crystal, system, functional, remark, result
SiBrN(CH3)2(ads) → N(CH3)2(ads) + SiBr(ads) on Mo3Si(110) with Si termination, -, harmonic transition-state theory on rev-vdW-DF2, this method missed its lab check on barriers, "log₁₀ of the forward rate constant kf (s⁻¹) at 200 °C 6.7; log₁₀ of the forward rate constant kf (s⁻¹) at 300 °C 8.0; log₁₀ of the forward rate constant kf (s⁻¹) at 400 °C 8.9; log10(k_rev/s⁻¹) at 300 °C, per site at unit coverages 10.1"
cyclo[C(CHCH)CCHCHCHCH]_ad + O_ad → cyclo[C(CCH)CCHCHCHCH]_ad + OH_ad on the (10-15) surface of Ru, -, harmonic transition-state theory on r²SCAN+rVV10//rev-vdW-DF2, the same calculation in rev-vdW-DF2 missed its lab check on barriers, "log10 k_fwd (s⁻¹ per site, unit coverages) at 200 °C -1.2; log10 k_fwd (s⁻¹ per site, unit coverages) at 300 °C 1.3; log10 k_fwd (s⁻¹ per site, unit coverages) at 400 °C 3.1; log10(k_rev/s⁻¹) at 300 °C, per site at unit coverages 1.0"
elementary step CHCHC* + * → CHC* + CH* on Mo(110), -, harmonic transition-state theory on RPBE//rev-vdW-DF2, -, "log₁₀ of the forward rate constant kf (s⁻¹) at 200 °C 9.2; log₁₀ of the forward rate constant kf (s⁻¹) at 300 °C 9.8; log₁₀ of the forward rate constant kf (s⁻¹) at 400 °C 10.3; log10(k_rev/s⁻¹) at 300 °C, per site at unit coverages 1.0"
H-transfer step HCOOH(ad) + hfac(ad) → HCOO(ad) + hfacH(ad) on the (211) facet of Ir, "Hhfac: hexafluoroacetylacetone (enol), hfac: hexafluoroacetylacetonate", harmonic transition-state theory on rev-vdW-DF2, this method missed its lab check on barriers, "log10 k_fwd (s⁻¹ per site, unit coverages) at 200 °C 7.4; log10 k_fwd (s⁻¹ per site, unit coverages) at 300 °C 8.2; log10 k_fwd (s⁻¹ per site, unit coverages) at 400 °C 8.8; log10(k_rev/s⁻¹) at 300 °C, per site at unit coverages 2.6"
surface reaction Ti(HBr)(NH)Br2_ads → Ti(NH)Br2_ads + HBr_ads at the N/Ti-terminated (100) surface of TiN, -, harmonic transition-state theory on RPBE//rev-vdW-DF2, freeing the products takes more than this barrier; a reactant or product has no intact minimum, log₁₀ of the forward rate constant kf (s⁻¹) at 200 °C 13.0; log₁₀ of the forward rate constant kf (s⁻¹) at 300 °C 13.0; log₁₀ of the forward rate constant kf (s⁻¹) at 400 °C 13.0
reaction of adsorbed RhCl(PF3)2 with adsorbed SiH3 to form adsorbed Rh(PF3)2 and SiH3Cl on silicon-terminated RhSi(011) (MnP-type structure with b < a < c), -, harmonic transition-state theory on optB88-vdW//rev-vdW-DF2, the same calculation in rev-vdW-DF2 missed its lab check on barriers, "log10 k_fwd (s⁻¹ per site, unit coverages) at 200 °C 3.8; log10 k_fwd (s⁻¹ per site, unit coverages) at 300 °C 5.4; log10 k_fwd (s⁻¹ per site, unit coverages) at 400 °C 6.5; log10(k_rev/s⁻¹) at 300 °C, per site at unit coverages 10.0"
elementary step CH3CN* → CH3C* + N* at the Al/Ni-terminated (110) surface of NiAl, -, harmonic transition-state theory on r²SCAN+rVV10//rev-vdW-DF2, the same calculation in rev-vdW-DF2 missed its lab check on barriers, "log₁₀ of the forward rate constant kf (s⁻¹) at 200 °C -4.8; log₁₀ of the forward rate constant kf (s⁻¹) at 300 °C -1.8; log₁₀ of the forward rate constant kf (s⁻¹) at 400 °C 0.4; log10(k_rev/s⁻¹) at 300 °C, per site at unit coverages -0.2; log10 of the reactive sticking coefficient at 300 °C -6.8"
the reaction TaBr5* → TaBr4* + Br* on Si-terminated TaSi2(10-12), -, harmonic transition-state theory on RPBE//rev-vdW-DF2, -, "log₁₀ of the forward rate constant kf (s⁻¹) at 200 °C 9.1; log₁₀ of the forward rate constant kf (s⁻¹) at 300 °C 9.7; log₁₀ of the forward rate constant kf (s⁻¹) at 400 °C 10.1; log10(k_rev/s⁻¹) at 300 °C, per site at unit coverages 1.5; log10 of the reactive sticking coefficient at 300 °C -6.3"
elementary step Co(CO)(NO)* → Co(NO)* + CO* on the Co/Si termination of CoSi(100) in the presence of 15.4 preadsorbed Si atoms/nm², surface cell area 1.17 nm², harmonic transition-state theory on rev-vdW-DF2, "this method missed its lab check on clean surfaces' barriers; the surface itself rearranges; the layer rearranges into a higher form than its reference, and a lower one may exist", log₁₀ of the forward rate constant kf (s⁻¹) at 200 °C 2.0; log₁₀ of the forward rate constant kf (s⁻¹) at 300 °C 4.4; log₁₀ of the forward rate constant kf (s⁻¹) at 400 °C 6.0
surface reaction Al(CH3)2F_ads → Al(CH3)F_ads + CH3_ads at the Al/Rh-terminated (110) surface of RhAl, -, harmonic transition-state theory on r²SCAN+rVV10//rev-vdW-DF2, the same calculation in rev-vdW-DF2 missed its lab check on barriers, "log₁₀ of the forward rate constant kf (s⁻¹) at 200 °C 12.9; log₁₀ of the forward rate constant kf (s⁻¹) at 300 °C 12.9; log₁₀ of the forward rate constant kf (s⁻¹) at 400 °C 12.9; log10(k_rev/s⁻¹) at 300 °C, per site at unit coverages 10.8; log10 of the reactive sticking coefficient at 300 °C 0.0"
bimolecular step Ti(N(CH3)2)2Cl2(ad) + AlH(CH3)2(ad) → Ti(N(CH3)2)2Cl(ad) + AlH(CH3)2Cl(ad) on the Al-terminated Al3Ti(110) slab, -, harmonic transition-state theory on r²SCAN+rVV10//rev-vdW-DF2, the same calculation in rev-vdW-DF2 missed its lab check on barriers; may include the slab's own magnetism; the program warned about an electronic state, "log10 k_fwd (s⁻¹ per site, unit coverages) at 200 °C 6.3; log10 k_fwd (s⁻¹ per site, unit coverages) at 300 °C 7.5; log10 k_fwd (s⁻¹ per site, unit coverages) at 400 °C 8.4; log10(k_rev/s⁻¹) at 300 °C, per site at unit coverages 6.3"
the reaction Al(CH3)3I* → Al(CH3)3* + I* on Al-terminated γ-TiAl(110), -, harmonic transition-state theory on RPBE//rev-vdW-DF2, "only an estimate, as no saddle converged", "log₁₀ of the forward rate constant kf (s⁻¹) at 200 °C 11.6; log₁₀ of the forward rate constant kf (s⁻¹) at 300 °C 12.0; log₁₀ of the forward rate constant kf (s⁻¹) at 400 °C 12.3; log10(k_rev/s⁻¹) at 300 °C, per site at unit coverages 11.8"
the reaction CH2CN* + O* → CHCN* + OH* on Co(0001), -, harmonic transition-state theory on r²SCAN+rVV10//rev-vdW-DF2, the same calculation in rev-vdW-DF2 missed its lab check on barriers, "log10 k_fwd (s⁻¹ per site, unit coverages) at 200 °C 2.9; log10 k_fwd (s⁻¹ per site, unit coverages) at 300 °C 4.6; log10 k_fwd (s⁻¹ per site, unit coverages) at 400 °C 5.8; log10(k_rev/s⁻¹) at 300 °C, per site at unit coverages 5.3"
surface reaction CH3NH_ads → CH3_ads + NH_ads at the Si/Ti-terminated (0001) surface of Ti5Si3, -, harmonic transition-state theory on r²SCAN+rVV10//rev-vdW-DF2, "the same calculation in rev-vdW-DF2 missed its lab check on barriers; run without spin, with rev-vdW-DF2's change with spin added; the program warned about an electronic state", "log₁₀ of the forward rate constant kf (s⁻¹) at 200 °C 4.7; log₁₀ of the forward rate constant kf (s⁻¹) at 300 °C 6.2; log₁₀ of the forward rate constant kf (s⁻¹) at 400 °C 7.3; log10(k_rev/s⁻¹) at 300 °C, per site at unit coverages -13.4"
bond scission of adsorbed CH3C(CH3)NC(CH3)NC(CH2)CH2 that gives CH3C(CH2)NC(CH3)NC(CH2)CH2* and H* on copper (111), -, harmonic transition-state theory on r²SCAN+rVV10//rev-vdW-DF2, the same calculation in rev-vdW-DF2 missed its lab check on barriers, "log₁₀ of the forward rate constant kf (s⁻¹) at 200 °C 7.6; log₁₀ of the forward rate constant kf (s⁻¹) at 300 °C 8.4; log₁₀ of the forward rate constant kf (s⁻¹) at 400 °C 8.9; log10(k_rev/s⁻¹) at 300 °C, per site at unit coverages 6.9"
bond scission of adsorbed CH3CO that gives CH3C* and O* on nickel (111), -, harmonic transition-state theory on optB88-vdW//rev-vdW-DF2, the same calculation in rev-vdW-DF2 missed its lab check on barriers, "log₁₀ of the forward rate constant kf (s⁻¹) at 200 °C 2.6; log₁₀ of the forward rate constant kf (s⁻¹) at 300 °C 4.3; log₁₀ of the forward rate constant kf (s⁻¹) at 400 °C 5.5; log10(k_rev/s⁻¹) at 300 °C, per site at unit coverages 0.3"
the reaction HF* → F* + H* on Al-terminated θ-CuAl2(001), -, harmonic transition-state theory on optB88-vdW//rev-vdW-DF2, the same calculation in rev-vdW-DF2 missed its lab check on barriers; the saddle is mainly another motion than the bond's breaking, "log₁₀ of the forward rate constant kf (s⁻¹) at 200 °C 12.4; log₁₀ of the forward rate constant kf (s⁻¹) at 300 °C 12.5; log₁₀ of the forward rate constant kf (s⁻¹) at 400 °C 12.6; log10(k_rev/s⁻¹) at 300 °C, per site at unit coverages -3.2; log10 of the reactive sticking coefficient at 300 °C -0.3"
elementary step CH3CH2CH2C* → CH3CH2CHC* + H* at the Ni/Si-terminated (111) surface of NiSi, -, harmonic transition-state theory on optB88-vdW//rev-vdW-DF2, the same calculation in rev-vdW-DF2 missed its lab check on barriers, "log₁₀ of the forward rate constant kf (s⁻¹) at 200 °C 6.0; log₁₀ of the forward rate constant kf (s⁻¹) at 300 °C 7.2; log₁₀ of the forward rate constant kf (s⁻¹) at 400 °C 8.0; log10(k_rev/s⁻¹) at 300 °C, per site at unit coverages 4.3"
"IrAl(110), Al/Ir-terminated: cyclo[CCHCHCHCH]* → cyclo[CCCHCHCH]* + H*", -, harmonic transition-state theory on rev-vdW-DF2, this method missed its lab check on barriers, "log₁₀ of the forward rate constant kf (s⁻¹) at 200 °C 9.2; log₁₀ of the forward rate constant kf (s⁻¹) at 300 °C 9.9; log₁₀ of the forward rate constant kf (s⁻¹) at 400 °C 10.4; log10(k_rev/s⁻¹) at 300 °C, per site at unit coverages 5.1"
surface decomposition of W(OH)Cl4* to WOCl4* + H* on the Si termination of tetragonal-phase WSi2(112), -, harmonic transition-state theory on optB88-vdW//rev-vdW-DF2, "the same calculation in rev-vdW-DF2 missed its lab check on barriers; the surface itself rearranges; only an estimate, as no saddle converged", log₁₀ of the forward rate constant kf (s⁻¹) at 200 °C 4.8; log₁₀ of the forward rate constant kf (s⁻¹) at 300 °C 6.2; log₁₀ of the forward rate constant kf (s⁻¹) at 400 °C 7.3
reaction CHCCHCHC* → CCHCHC* + CH* on Mo/Si-terminated tetragonal MoSi2(110), -, harmonic transition-state theory on RPBE//rev-vdW-DF2, -, "log₁₀ of the forward rate constant kf (s⁻¹) at 200 °C -1.0; log₁₀ of the forward rate constant kf (s⁻¹) at 300 °C 1.5; log₁₀ of the forward rate constant kf (s⁻¹) at 400 °C 3.3; log10(k_rev/s⁻¹) at 300 °C, per site at unit coverages -2.7"
reaction Rh(cod)* + O* → Rh* + cyclo[CH(O)CH2CH2CHCHCH2CH2CH]* on Rh(111), "cod: 1,5-cyclooctadiene", harmonic transition-state theory on RPBE//rev-vdW-DF2, "a much lower path may exist; only an estimate, as no saddle converged", "log10 k_fwd (s⁻¹ per site, unit coverages) at 200 °C -22.1; log10 k_fwd (s⁻¹ per site, unit coverages) at 300 °C -16.2; log10 k_fwd (s⁻¹ per site, unit coverages) at 400 °C -12.1; log10(k_rev/s⁻¹) at 300 °C, per site at unit coverages 4.2"
surface reaction CH3NH_ads → CH3_ads + NH_ads at the Co/Si-terminated (110) surface of CoSi2, -, harmonic transition-state theory on rev-vdW-DF2, this method missed its lab check on barriers, "log₁₀ of the forward rate constant kf (s⁻¹) at 200 °C -8.4; log₁₀ of the forward rate constant kf (s⁻¹) at 300 °C -4.6; log₁₀ of the forward rate constant kf (s⁻¹) at 400 °C -1.9; log10(k_rev/s⁻¹) at 300 °C, per site at unit coverages -7.9"
SiHI2* ⟶ SiI2* + H* at the Si-terminated (011) facet of IrSi (lattice constants b < a < c), -, harmonic transition-state theory on RPBE//rev-vdW-DF2, -, "log₁₀ of the forward rate constant kf (s⁻¹) at 200 °C 8.3; log₁₀ of the forward rate constant kf (s⁻¹) at 300 °C 9.1; log₁₀ of the forward rate constant kf (s⁻¹) at 400 °C 9.8; log10(k_rev/s⁻¹) at 300 °C, per site at unit coverages 6.4"
bond scission of adsorbed BH2Cl that gives BHCl* and H* on tungsten (110), -, harmonic transition-state theory on optB88-vdW//rev-vdW-DF2, the same calculation in rev-vdW-DF2 missed its lab check on barriers, "log₁₀ of the forward rate constant kf (s⁻¹) at 200 °C 9.4; log₁₀ of the forward rate constant kf (s⁻¹) at 300 °C 10.2; log₁₀ of the forward rate constant kf (s⁻¹) at 400 °C 10.8; log10(k_rev/s⁻¹) at 300 °C, per site at unit coverages 8.4; log10 of the reactive sticking coefficient at 300 °C 0.0"
reaction Sc(CH3CH(CH2)CH3)Cl2* → Sc(CH3C(CH2)CH3)Cl2* + H* on Al/Sc-terminated Al3Sc(111), -, harmonic transition-state theory on rev-vdW-DF2, "this method missed its lab check on barriers; the barrier may be too low, as DFT didn't follow the whole path", "log₁₀ of the forward rate constant kf (s⁻¹) at 200 °C 8.7; log₁₀ of the forward rate constant kf (s⁻¹) at 300 °C 9.5; log₁₀ of the forward rate constant kf (s⁻¹) at 400 °C 10.0; log10(k_rev/s⁻¹) at 300 °C, per site at unit coverages 7.0"
Al(C2H5)3I(ads) → Al(C2H5)2I(ads) + C2H5(ads) on Al3Ta(110) with Al termination, -, harmonic transition-state theory on RPBE//rev-vdW-DF2, the saddle is mainly another motion than the bond's breaking, "log₁₀ of the forward rate constant kf (s⁻¹) at 200 °C 7.5; log₁₀ of the forward rate constant kf (s⁻¹) at 300 °C 8.4; log₁₀ of the forward rate constant kf (s⁻¹) at 400 °C 9.1; log10(k_rev/s⁻¹) at 300 °C, per site at unit coverages 5.3"
SiCl2I* ⟶ SiCl2* + I* at the Si-terminated (011) facet of PtSi (lattice constants b < a < c), -, harmonic transition-state theory on RPBE//rev-vdW-DF2, -, "log₁₀ of the forward rate constant kf (s⁻¹) at 200 °C 7.6; log₁₀ of the forward rate constant kf (s⁻¹) at 300 °C 8.5; log₁₀ of the forward rate constant kf (s⁻¹) at 400 °C 9.1; log10(k_rev/s⁻¹) at 300 °C, per site at unit coverages 6.2"
reaction Co(tmeda)Cl* + AlH(CH3)2Cl* → Co(tmeda)(CH3)Cl* + AlH(CH3)Cl* on Al/Co-terminated CoAl(110), tmeda: tetramethylethylenediamine, harmonic transition-state theory on rev-vdW-DF2, "this method missed its lab check on barriers; only an estimate, as no saddle converged", "log10 k_fwd (s⁻¹ per site, unit coverages) at 200 °C 1.7; log10 k_fwd (s⁻¹ per site, unit coverages) at 300 °C 3.4; log10 k_fwd (s⁻¹ per site, unit coverages) at 400 °C 4.6; log10(k_rev/s⁻¹) at 300 °C, per site at unit coverages 4.0"
dissociation of adsorbed Mo(NH3)Br3 into adsorbed Mo(NH2)Br3 and H on Mo/N-terminated β-Mo2N(001), -, harmonic transition-state theory on rev-vdW-DF2, "this method missed its lab check on barriers; the barrier may be far too high, as the path may not begin at the reactant's lowest pose", "log₁₀ of the forward rate constant kf (s⁻¹) at 200 °C 7.9; log₁₀ of the forward rate constant kf (s⁻¹) at 300 °C 8.7; log₁₀ of the forward rate constant kf (s⁻¹) at 400 °C 9.3; log10(k_rev/s⁻¹) at 300 °C, per site at unit coverages -2.2"
CH3CH2CH2* → CH3CH2CH* + H* on the Si-terminated C54-TiSi2(111) surface, -, harmonic transition-state theory on rev-vdW-DF2, this method missed its lab check on barriers, "log₁₀ of the forward rate constant kf (s⁻¹) at 200 °C 4.8; log₁₀ of the forward rate constant kf (s⁻¹) at 300 °C 6.2; log₁₀ of the forward rate constant kf (s⁻¹) at 400 °C 7.3; log10(k_rev/s⁻¹) at 300 °C, per site at unit coverages 8.8"
formation of Ni* and cyclo[CCHCHCHCH]* from Ni(cyclo[CCHCHCHCH])* on the NiSi2(111) surface terminated by Si atoms, -, harmonic transition-state theory on RPBE//rev-vdW-DF2, no saddle was found on the path, "log₁₀ of the forward rate constant kf (s⁻¹) at 200 °C 5.6; log₁₀ of the forward rate constant kf (s⁻¹) at 300 °C 7.0; log₁₀ of the forward rate constant kf (s⁻¹) at 400 °C 8.0; log10(k_rev/s⁻¹) at 300 °C, per site at unit coverages 9.9"